Calculated properties

revPBE gives rhombohedral ordered Sc<sub>0.5</sub>Al<sub>0.5</sub>N in R-3m an atomic volume of 10.1 Å³/atom. SevenNet-l3i5+D3(BJ) (machine-learned potential) predicts that hexagonal ordered In<sub>0.5</sub>Al<sub>0.5</sub>N in P-6m2 has an atomic volume of 12.6 Å³/atom.